First-principles data

[r²SCAN+rVV10 on rev-vdW-DF2 geometries] bare Ag(111), ordered monolayer of the phosphonic acid C6H2F5O3P (R-PO(OH)2 → RPO3H* + ½ H2, R = pentafluorophenyl), 3.97 molecules per nm², 2 per cell (remark: this kind of calculation missed its lab check; such changes were mostly too negative): WF shift vs. uncoated substrate = 0.87 eV
[optB88-vdW on rev-vdW-DF2 geometries] bare AlN(10-10), ordered monolayer of the sulfonic acid C18H38O3S (R-SO3H → RSO3* + H*, R = octadecyl, H* on a surface anion), 2.59 molecules per nm², 2 per cell (remark: this kind of calculation missed its lab check; such changes were mostly too negative): ΔΦ (vacuum level shift, no band bending) = -0.31 eV
[optB88-vdW on rev-vdW-DF2 geometries] bare tetragonal SrTiO3(001), SrO-ended, ordered monolayer of the alcohol C10H5F17O (R-OH → RO* + H*, R = 1H,1H,2H,2H-perfluorodecyl, H* on a surface anion), 2.2 molecules per nm², 2 per cell (remark: this kind of calculation missed its lab check; such changes were mostly too negative): ΔΦ (vacuum level shift, no band bending) = 1.47 eV
[rev-vdW-DF2] bare anatase TiO2(101), ordered monolayer of the carboxylic acid C7H5F9O2 (R-COOH → RCOO* + H*, R = 1H,1H,2H,2H-perfluorohexyl, H* on a surface anion), 2.07 molecules per nm², 2 per cell (remark: this kind of calculation missed its lab check; such changes were mostly too negative): ΔΦ (vacuum level shift, no band bending) = -0.45 eV
[BEEF-vdW on rev-vdW-DF2 geometries] pristine RuAl(110), ordered monolayer of the phosphonic acid C10H6F17O3P (R-PO(OH)2 → RPO3H* + ½ H2, R = 1H,1H,2H,2H-perfluorodecyl), surface density 2.66 molecules per nm², 1 in each cell (remark: this kind of calculation missed its lab check; r2SCAN+rVV10's magnetism here may be an artefact; such changes were mostly too negative): WF shift vs. uncoated substrate = -0.64 eV
[rev-vdW-DF2] (111) face of bare gold, ordered monolayer of C6H6O (R-OH → RO* + ½ H2, R = phenyl), surface density 3.43 molecules per nm², 1 in each cell (remark: this kind of calculation missed its lab check; such changes were mostly too negative; without the herringbone reconstruction): WF shift vs. uncoated substrate = -0.50 eV
[BEEF-vdW on rev-vdW-DF2 geometries] (110) face of bare copper, ordered monolayer of the carboxylic acid C13H26O2 (R-COOH → RCOO* + ½ H2, R = dodecyl), surface density 3.72 molecules per nm², 1 in each cell (remark: this kind of calculation missed its lab check; such changes were mostly too negative; a thicker slab binds a little more weakly): WF shift vs. uncoated substrate = -0.14 eV
[BEEF-vdW on rev-vdW-DF2 geometries] Si(111), with one OH on each top Si atom, ordered monolayer of the silanetriol C18H40O3Si (O-H* + R-Si(OH)3 → O-Si(OH)2R* + H2O, R = octadecyl), 3.13 molecules per nm², 2 per cell (remark: this kind of calculation missed its lab check; such changes were mostly too negative; the silanes aren't cross-linked): ΔΦ (vacuum level shift, no band bending) = -0.01 eV
[BEEF-vdW on rev-vdW-DF2 geometries] 4H-SiC (0001) bearing a single OH on each uppermost Si atom, ordered monolayer of the aminosilane C11H19NSi (O-H* + R-SiMe2(NMe2) → O-SiMe2R* + HNMe2, R = benzyl), surface density 2.04 molecules per nm², 1 in each cell (remark: this kind of calculation missed its lab check; on the hexagonally stacked one of this polytype's two terraces; such changes were mostly too negative; the uncoated slab has two close forms, which differ in work function): ΔΦ (vacuum level shift, no band bending) = 0.28 eV
[BEEF-vdW on rev-vdW-DF2 geometries] (110) face of bare tantalum, ordered monolayer of the carboxylic acid C13H23F3O2 (R-COOH → RCOO* + ½ H2, R = 12,12,12-trifluorododecyl), surface density 3.26 molecules per nm², 1 in each cell (remark: this kind of calculation missed its lab check; such changes were mostly too negative; a carboxylate has bent over, and binds through its carbon too): WF shift vs. uncoated substrate = -0.58 eV
[r²SCAN+rVV10 on rev-vdW-DF2 geometries] clean rutile GeO2(110) slab, ordered monolayer of the sulfonic acid C6H6O3S (R-SO3H → RSO3* + H*, R = phenyl, H* on a surface anion), surface density 4.2 molecules per nm², 3 in each cell (remark: this kind of calculation missed its lab check; sensitive to the slab's thickness; such changes were mostly too negative; not every molecule is bonded to the surface; protons moved, so the layer isn't quite the equation's product): ΔΦ (vacuum level shift, no band bending) = -2.65 eV
[BEEF-vdW on rev-vdW-DF2 geometries] bare Co(0001), ordered monolayer of the sulfonic acid C10H5F17O3S (R-SO3H → RSO3* + ½ H2, R = 1H,1H,2H,2H-perfluorodecyl), 2.72 molecules per nm², 1 per cell (remark: this kind of calculation missed its lab check; such changes were mostly too negative): WF shift vs. uncoated substrate = -0.67 eV
[BEEF-vdW on rev-vdW-DF2 geometries] bare monoclinic HfO2(-111), ordered monolayer of the sulfonic acid C4H10O3S (R-SO3H → RSO3* + H*, R = butyl, H* on a surface anion), 2.29 molecules per nm², 1 per cell (remark: this kind of calculation missed its lab check; such changes were mostly too negative): ΔΦ (vacuum level shift, no band bending) = -1.55 eV
[BEEF-vdW on rev-vdW-DF2 geometries] (110) face of bare tungsten, ordered monolayer of the carboxylic acid C7H5F9O2 (R-COOH → RCOO* + ½ H2, R = 1H,1H,2H,2H-perfluorohexyl), surface density 2.36 molecules per nm², 1 in each cell (remark: this kind of calculation missed its lab check; such changes were mostly too negative; a carboxylate has bent over, and binds through its carbon too): WF shift vs. uncoated substrate = 0.35 eV
[optB88-vdW on rev-vdW-DF2 geometries] Ta-terminated (0001) face of θ-TaN, ordered monolayer of the amine C4H11N (R-NH2 → RNH2*, R = butyl), surface density 4.48 molecules per nm², 1 in each cell (remark: this kind of calculation missed its lab check; such changes were mostly too negative; noisy by about 0.05 eV): WF shift vs. uncoated substrate = -2.80 eV
[r²SCAN+rVV10 on rev-vdW-DF2 geometries] pristine MgO(100), ordered monolayer of the amine C18H39N (R-NH2 → RNH2*, R = octadecyl), surface density 4.55 molecules per nm², 2 in each cell (remark: this kind of calculation missed its lab check; such changes were mostly too negative): ΔΦ (vacuum level shift, no band bending) = -1.52 eV
[optB88-vdW on rev-vdW-DF2 geometries] bare Ir(111), ordered monolayer of the carboxylic acid C11H5F17O2 (R-COOH → RCOO* + ½ H2, R = 1H,1H,2H,2H-perfluorodecyl), 2.62 molecules per nm², 1 per cell (remark: this kind of calculation missed its lab check; such changes were mostly too negative; noisy by about 0.05 eV): WF shift vs. uncoated substrate = -0.98 eV
[r²SCAN+rVV10 on rev-vdW-DF2 geometries] adsorbate-free hexagonal-phase La2O3(0001), ordered monolayer of the carboxylic acid C9H18O2 (R-COOH → RCOO* + H*, R = octyl, H* on a surface anion), surface density 2.99 molecules per nm², 2 in each cell (remark: this kind of calculation missed its lab check; such changes were mostly too negative; includes a rearrangement of the surface): ΔΦ (vacuum level shift, no band bending) = -0.80 eV
[r²SCAN+rVV10 on rev-vdW-DF2 geometries] clean rutile SnO2(110) slab, ordered monolayer of the sulfonic acid C4H10O3S (R-SO3H → RSO3* + H*, R = butyl, H* on a surface anion), surface density 3.11 molecules per nm², 2 in each cell (remark: this kind of calculation missed its lab check; sensitive to the slab's thickness; such changes were mostly too negative): ΔΦ (vacuum level shift, no band bending) = -1.50 eV
[r²SCAN+rVV10 on rev-vdW-DF2 geometries] bare β-Ga2O3(010), ordered monolayer of the sulfonic acid C18H38O3S (R-SO3H → RSO3* + H*, R = octadecyl, H* on a surface anion), surface density 2.91 molecules per nm², 2 in each cell (remark: this kind of calculation missed its lab check; such changes were mostly too negative): ΔΦ (vacuum level shift, no band bending) = -0.43 eV
[optB88-vdW on rev-vdW-DF2 geometries] (111) face of bare rhodium, ordered monolayer of the amine C18H39N (R-NH2 → RNH2*, R = octadecyl), surface density 4.02 molecules per nm², 1 in each cell (remark: this kind of calculation missed its lab check; such changes were mostly too negative; noisy by about 0.05 eV): WF shift vs. uncoated substrate = -2.87 eV
[r²SCAN+rVV10 on rev-vdW-DF2 geometries] (110) face of bare molybdenum, ordered monolayer of the phosphonic acid C6H2F5O3P (R-PO(OH)2 → RPO3H* + ½ H2, R = pentafluorophenyl), surface density 4.09 molecules per nm², 2 in each cell (remark: this kind of calculation missed its lab check; such changes were mostly too negative): WF shift vs. uncoated substrate = -0.93 eV
[optB88-vdW on rev-vdW-DF2 geometries] (111) face of bare aluminum, ordered monolayer of the thiol C12H23F3S (R-SH → RS* + ½ H2, R = 12,12,12-trifluorododecyl), surface density 3.63 molecules per nm², 1 in each cell (remark: this kind of calculation missed its lab check; such changes were mostly too negative; noisy by about 0.05 eV; a thicker slab binds a little more weakly): WF shift vs. uncoated substrate = 0.26 eV
[optB88-vdW on rev-vdW-DF2 geometries] pristine NiAl(110), ordered monolayer of the phosphonic acid C8H19O3P (R-PO(OH)2 → RPO3H* + ½ H2, R = octyl), surface density 3.46 molecules per nm², 2 in each cell (remark: this kind of calculation missed its lab check; such changes were mostly too negative; noisy by about 0.05 eV): WF shift vs. uncoated substrate = -1.65 eV